DFT results

At the r2SCAN level, tetragonal La₂Ir₃GaGe₄ (space group P4̄m2) shows an average partial charge on lanthanum by Bader partitioning of 1.60 e, an average partial charge on iridium by Bader partitioning of -1.23 e, an average partial charge on gallium by Bader partitioning of 0.15 e and an average partial charge on germanium by Bader partitioning of 0.08 e.
According to r2SCAN, monoclinic Sc₆GeSe₃S₂ (space group C2/m) has an average partial charge on scandium by Bader partitioning of 1.62 e, an average partial charge on germanium by Bader partitioning of -2.03 e, an average partial charge on selenium by Bader partitioning of -1.46 e and an average partial charge on sulfur by Bader partitioning of -1.65 e.